Computed values

With LDA, we obtain for BaIrPtS4O2 [C2] (remark: doubtful: it includes the strain energy of another functional's geometry) an energy of mixing from BaIrPtO6 and BaIrPtS6 in the P312 structure of -35.05 meV/atom.